low-density a-InGaZnO$_4$ model with ρ = 5.53 g·cm⁻³, In atom (neighbours O at 2.05, 2.09, 2.11, 2.15 and 2.49 Å; nearest metal Ga at 3.04 Å; 3.69 Å from the defect) at an O vacancy holding one H (charge 0; as H on metal; the missing O was bonded to 2 In and 1 Zn; nearest metals Zn at 1.9 Å, In at 2.2 Å, In at 2.2 Å, In at 3.2 Å and Zn at 3.2 Å) / LAK on r²SCAN geometries (remark: not checked against measurements; a learned potential made the glass; it may ionize in a larger cell; the isotropic part lacks core polarization; this form is never the stable one in HSE06) / isotropic ¹¹⁵In HFCC 52.7 MHz / principal ¹¹⁵In hyperfine coupling constant of least magnitude 51.2 MHz / ¹¹⁵In hyperfine coupling tensor principal component (intermediate in magnitude) 51.4 MHz / principal hyperfine parameter A$_{ii}$ of ¹¹⁵In (largest in magnitude) 55.5 MHz